DFT results

1. triclinic Ba₄Ti₁₁O₂₆ [P1]: r2SCAN (remark: without LO-TO splitting) highest Γ-point phonon frequency 910 cm^-1
2. Ba2MnAs2 [Ibam], at 600 K: r2SCAN+rVV10 phonon thermal conductivity 0.96 W/(m·K), κ_lat without phonon-isotope scattering 0.96 W/(m·K), κ_ph with boundary scattering for 100 nm grains 0.81 W/(m·K), lattice thermal diffusivity 0.71 mm²/s, volumetric heat capacity at constant volume 1.35 MJ/(m³ K), heat-capacity-weighted anharmonic linewidth (% of frequency) 4.4
3. tetragonal NiGa₂ [I4/mmm]: r2SCAN temperature coefficient of resistance (TCR) at room temperature 0.36 % per K, electrical resistivity at 77 K 1.6 uOhm cm, 8 nm wire resistivity at room temperature along the best of three axes 17 uOhm cm, electronic mean free path λ at room temperature weighted by contribution to the current 11 nm, τ_Drude (300 K) 11 fs, electronic thermal conductivity from the Wiedemann–Franz law at room temperature 76 W/(m·K)
4. tetragonal SrS₃ [P4̄2₁m]: r2SCAN root mean square atomic displacement (Sr, ∥ c, 298 K) 0.102 Å, rms vibrational amplitude of strontium in a direction perpendicular to c at 298 K 0.130 Å, root mean square atomic displacement (S, ∥ c, 298 K) 0.117 Å, rms vibrational amplitude of sulfur in a direction perpendicular to c at 298 K 0.106 Å
5. Rb2ZrAs2S6 [P-3], at 300 K: r2SCAN+rVV10 κ_L,a 1.3 W/(m·K), κ_L,b 1.3 W/(m·K), LTC along the c-axis 0.70 W/(m·K)
6. monoclinic TiRhSn [Cm], for T = 600 K: r2SCAN κ_L along a in a single 100 nm grain 2.9 W/(m·K), single-grain lattice thermal conductivity κ_l (b axis, 100 nm grain) 3.3 W/(m·K), lattice thermal conductivity κ_L of an individual 100 nm crystallite along the c axis 2.2 W/(m·K)
7. monoclinic Mg₃Zr₂TiN₆ [C2/m], p-type conduction: HSE06+SOC S at carrier concentration 1e+18 cm⁻³ and T = 600 K 673 uV/K, S at carrier concentration 1e+19 cm⁻³ and T = 600 K 476 uV/K, S at carrier concentration 1e+20 cm⁻³ and T = 600 K 288 uV/K, S at carrier concentration 1e+21 cm⁻³ and T = 600 K 130 uV/K
8. tetragonal MnTa₂O₆ [P4₂/mnm]: r2SCAN+U root-mean-square displacement of Mn along one axis at 298 K 0.079 Å, root-mean-square displacement of Ta along one axis at 298 K 0.068 Å, root-mean-square displacement of O along one axis at 298 K 0.077 Å